Simulation summary

Task: estimate the DFT (r2SCAN) result for barium lanthanum oxide (Ba₃LaO₄) (C2/m).
Answer: Ba–neighbour distance averaged over the 6 closest atoms 2.786 angstrom

Q: What does DFT (r2SCAN) give for BaSr₅Se₃Te₃ (Cm)?
A: The Ba–neighbour distance averaged over the 6 closest atoms is 3.348 angstrom and the Sr–neighbour distance averaged over the 6 closest atoms is 3.265 angstrom.

Task: estimate the hybrid DFT (HSE06) result for BaSr₅S₂Se₄ (Cm).
Answer: Ba–neighbour distance averaged over the 6 closest atoms 3.190 angstrom and Sr–neighbour distance averaged over the 6 closest atoms 3.116 angstrom

Q: What does hybrid DFT (HSE06) give for Ba₂Sr₂AsSe₂I (P2/m)?
A: The Ba–neighbour distance averaged over the 6 closest atoms is 3.311 angstrom and the Sr–neighbour distance averaged over the 6 closest atoms is 3.311 angstrom.

Task: estimate the DFT (r2SCAN) result for BaSr2CaS4 (Cmmm).
Answer: Ba–neighbour distance averaged over the 6 closest atoms 3.139 angstrom

Task: estimate the DFT (r2SCAN) result for barium calcium strontium fluoride (BaCa₂Sr₃F₆) (C2/m).
Answer: Ba–neighbour distance averaged over the 6 closest atoms 2.685 angstrom and Ca–neighbour distance averaged over the 6 closest atoms 2.450 angstrom

Q: What does DFT (r2SCAN) give for the Ba-Sr-Ga compound BaSr₅Ga₆ (Cm)?
A: The Ba–neighbour distance averaged over the 6 closest atoms is 3.502 angstrom and the Sr–neighbour distance averaged over the 6 closest atoms is 3.382 angstrom.